When NaO2I (space group C2/c) is calculated with GGA-PBEsol, the ⟨d<sub>NN</sub>⟩ (I site, 2-fold coordination) is 1.900 Å.